| crystal | space group | case | functional | density of electronic states g(E) within roughly 0.2 eV on either side of the Fermi level [states/eV per atom] |
|---|---|---|---|---|
| ScNbN$_2$I$_2$ | P$\bar{6}$m2 | ε_[0001] = -1.5%, uniaxial | PBE | 0.580 |